Computed values

| compound | space group | functional | DMC correction to the cohesive energy [eV atom⁻¹] |
|---|---|---|---|
| cubic potassium perchlorate | F4̄3m, no. 216 | diffusion Monte Carlo on cohesion (with LDA's fixed nodes, against r2SCAN) | -0.18 |
| chlorine trifluoride | P1̄, no. 2 | diffusion Monte Carlo on cohesion (with LDA's fixed nodes, against r2SCAN+rVV10) | -0.29 |